DFT results

Q: What does scalar-relativistic LDA give for a free pair of neutral potassium and yttrium atoms (lowest potential curve found, separated-atom asymptote set to zero) (remark: not checked against measurements)?
A: The pair interaction energy at an interatomic distance of 0.25 Å is 8027.7 eV, the pair interaction energy at an interatomic distance of 0.3 Å is 5269.4 eV, the pair interaction energy at an interatomic distance of 0.35 Å is 3671.5 eV, the pair interaction energy at an interatomic distance of 0.4 Å is 2586.8 eV, the pair interaction energy at an interatomic distance of 0.45 Å is 1833.8 eV and the pair interaction energy at an interatomic distance of 0.5 Å is 1340.5 eV.

Task: estimate the transition-state theory with Eckart tunneling on ωB97M-V//ωB97X-D3(BJ) result for the gas-phase reaction NH3 + SiCl(OSiH3)3 → HCl + Si(NH2)(OSiH3)3 (second reactant: a molecular model of a chloride; surface modeled: silica) (remark: not checked against measurements).
Answer: log10 of the fraction of collisions leading to reaction at 100 °C (high-pressure limit) -11.2, log10 of the fraction of collisions leading to reaction at 200 °C (high-pressure limit) -10.1, log10 of the fraction of collisions leading to reaction at 300 °C (high-pressure limit) -9.3 and log10 of the fraction of collisions leading to reaction at 400 °C (high-pressure limit) -8.7

Task: estimate the transition-state theory on r2SCAN+rVV10 result for the reaction O-[C3H9Si]* + Ru(dmpd)2 → O-Ru(dmpd)* + [C3H9Si]dmpd (Ru(dmpd)2 = bis(2,4-dimethylpentadienyl)ruthenium) at a full inhibitor layer of (dimethylamino)trimethylsilane (bound by SiMe3(NMe2) + H* → SiC3H9* + C2H7N; 0.7 per nm²) on methylated amorphous SiO2 (a model of SiOCH), with 2.8 Si-CH3 and 1.4 OH per nm² (1.45 nm² cell, gas at 10 Pa) (remark: not checked against measurements; from a constrained structure, not a true saddle; one patch of a glass that a learned potential made; the slab may have a lower form; with estimated vibrations).
Answer: log10(A / s⁻¹) for the reaction from the adsorbed state at 250 °C 13.9 and lg(k/s⁻¹) for the reaction starting from the adsorbed state, 250 °C -13.7

Q: What does harmonic transition-state theory on optB88-vdW//rev-vdW-DF2 give for the bond scission of adsorbed HCOOH that gives COOH* and H* on tungsten (110) (remark: the same calculation in rev-vdW-DF2 missed its lab check on barriers)?
A: The 200 °C forward rate constant, log10(k/s⁻¹) is 8.6, the 300 °C forward rate constant, log10(k/s⁻¹) is 9.5, the 400 °C forward rate constant, log10(k/s⁻¹) is 10.2, the log10 of the site-normalized backward rate constant in s⁻¹ at unit coverages, 300 °C is 5.0 and the log₁₀ of the surface reaction probability per collision from the gas phase at 300 °C is 0.0.

Task: estimate the HSE06 on r2SCAN geometries result for an O atom (bonded to 1 In and 3 Ga; 2.81 Å from the defect) at an O vacancy holding one H (charge +1; as H on metal; the missing O was bonded to 1 In, 1 Ga and 1 Zn; nearest metals Ga at 2.0 Å, In at 2.3 Å, Zn at 2.5 Å, Ga at 2.8 Å and Ga at 3.2 Å) in amorphous form of InGaZnO4 (remark: such values missed their lab check; a learned potential made the glass).
Answer: oxygen-17 quadrupolar coupling C_Q 3.00 MHz

Q: What does RPBE on rescaled r2SCAN geometries give for interstitial H (H_i) diffusion in RuTi (Pm-3m, no. 221) (remark: not checked against measurements)?
A: The classical energy barrier to three-dimensional migration (no ZPE) is 0.31 eV and the 3D diffusion barrier with r2SCAN zero-point correction is 0.30 eV.

Q: What does r2SCAN-D4/SMD//B3LYP-D4 with no outer waters and a literature proton hydration energy give for the aqueous-phase conversion of [Co(OH)2(H2O)4]⁺ to [Co(OH)3(H2O)3] with release of H⁺ (remark: the same calculation in ωB97M-V/SMD missed its lab check; the method's mean absolute error on like measurements is 4.0 log units)?
A: The acid ionization constant (pK_a) at 25 °C is 5.8.

Task: estimate the a mean-field microkinetic model on rev-vdW-DF2 (worse than guessing on published processes) result for thermally activated (plasma-free) ALD of MoSi2 on tetragonal MoSi2(112) with Si termination, half-cycles in the order MoF6, SiH4 (doses: 10 Pa for 2 s then 100 Pa for 10 s, with 5 s purges) (remark: this model missed its lab check; some by-products' volatility is assumed; saturation is unsure, as dense layers rebuild the surface; no growth of MoSi2; that may be false, as this functional puts deposition too far uphill; not yet steady).
Answer: net Mo atom uptake per ALD cycle at 100 °C 0.00 atoms/nm² and net Si atom uptake per ALD cycle at 100 °C -0.059 atoms/nm²

Task: estimate the r2SCAN ΔSCF on HSE06 geometries result for a Hf atom (bonded to 6 O at 2.01 to 2.50 Å; 5.6 Å into the amorphous HfO2 from the interface) in a stack of amorphous HfO2 on amorphous InGa3Zn2O8 (remark: atoms' shifts narrowly missed their lab check; one small model of the interface; the frozen core made Hf's shifts 21% too large in test molecules).
Answer: Hf 4f core-level shift with respect to the mean binding energy in the a-HfO2 interior -0.08 eV

Q: What does ωB97M-V//PBE0-D3(BJ) give for the gas-phase reaction Ir(Me-amd)(chd) + NH3 → Ir(NH2)(chd) + HMe-amd (Me-amd: N,N'-dimethylacetamidinato, chd: 1,3-cyclohexadiene) (remark: not checked against measurements; the saddle lies below the separated products; the reactants first form a complex; the barrier from the reactants' complex may be much higher)?
A: The ΔH^‡ at 298 K for one step, referenced to isolated reactants is -9.6 kJ/mol, the apparent Gibbs free energy barrier of the single step at 298 K and 1 bar, relative to infinitely separated reactants is 42 kJ/mol, the apparent Gibbs free energy barrier of the single step at 500 K and 1 bar, relative to infinitely separated reactants is 76 kJ/mol and the apparent Gibbs free energy barrier of the single step at 700 K and 1 bar, relative to infinitely separated reactants is 108 kJ/mol.

Task: estimate the HSE06 on r2SCAN+rVV10 geometries result for the 180° domain boundary on (31-40) in wurtzite InN (IDB* with kinks 3.5 u.c. apart, migration step = shift of the existing kinks, +2% biaxial strain ⊥ c) (remark: not checked against measurements).
Answer: DW energy 199.8 mJ/m² and barrier to domain-wall propagation by one step, whole wall moving together 80.7 mJ/m²

Task: estimate the HSE06-D3(BJ)//r2SCAN+rVV10 result for the reaction O-H* + SiMe2(NMe2)2 → O-SiMe2(NMe2)* + HNMe2 (SiMe2(NMe2)2 = bis(dimethylamino)dimethylsilane) on monoclinic ZrO2(-111), hydroxylated (4.5 bridging OH per nm²) (A = 1.33 nm² per cell) (remark: not checked against measurements).
Answer: E(adsorbed products) − E(separated reactants) -2.28 eV, overall energy change of reaction from isolated reactants to isolated products -1.80 eV and energy required to desorb the gaseous product 0.49 eV

Task: estimate the r2SCAN+rVV10 result for the reaction O-H* + RuO4 → O-RuO3(OH)* on amorphous Ta2O5 with 4.7 OH per nm² (1.27 nm² cell) (remark: one patch of a glass that a learned potential made; the slab has a lower form).
Answer: H–O separation at the saddle point for the bond that forms 1.19 Å, Ru–O separation at the saddle point for the bond that forms 2.07 Å, d_TS(O–H) of the bond cleaved in the reaction 1.25 Å, minimum possible magnitude of the transition state's imaginary frequency 1400 cm^-1 and zero-point energy of the transition state less that of the separated reactants -0.04 eV

Task: estimate the r2SCAN+rVV10 result for HF adsorbed at a hydroxylated β-Ga2O3(010) surface with 5.8 singly coordinated and 5.8 bridging OH per nm² (molecular adsorbate, areal density 0.73 nm⁻²) (remark: at best metastable, as a reacted form is lower in r2SCAN+rVV10).
Answer: length of the shortest F-H···O H-bond, measured from the adsorbate H atom to the acceptor 1.27 Å and largest F-H bond length change upon adsorption 0.157 Å

Q: What does harmonic transition-state theory on rev-vdW-DF2 give for the bond scission of adsorbed C2H5 that gives CH3CH* and H* on molybdenum (110) (remark: this method missed its lab check on barriers)?
A: The 200 °C forward rate constant, log10(k/s⁻¹) is 8.4, the 300 °C forward rate constant, log10(k/s⁻¹) is 9.3, the 400 °C forward rate constant, log10(k/s⁻¹) is 9.9 and the log10 of the site-normalized backward rate constant in s⁻¹ at unit coverages, 300 °C is 5.1.

Q: What does HSE06-D3(BJ)//r2SCAN+rVV10 give for the reaction N-H* + Hf(NMe2)4 → N-Hf(NMe2)3* + HNMe2 (Hf(NMe2)4 = tetrakis(dimethylamido)hafnium) at a full inhibitor layer of acetic acid (bound by AcOH + NH2* → C2H3O2* + NH3; 4.3 per nm²) on amorphous Si3N4 film surface with NH2 and NH site densities of 4.3 and 4.3 nm⁻², respectively (A = 1.16 nm² per cell) (remark: not checked against measurements; its edge-sharing tetrahedra may be unusually reactive; one patch of a glass that a learned potential made; the slab has a lower form)?
A: The transition-state energy referenced to the reactants at infinite separation is 0.57 eV, the E_a from the adsorbed state is 1.39 eV, the change in transition-state energy due to the inhibitor (inhibited − uninhibited, most favorable site on each) is 1.49 eV, the E(adsorbed products) − E(separated reactants) is 0.20 eV and the overall energy change of reaction from isolated reactants to isolated products is -0.20 eV.